Simulation summary

[r²SCAN] BaBi2O4 [C2/m]: atomic volume = 21.5 A^3/atom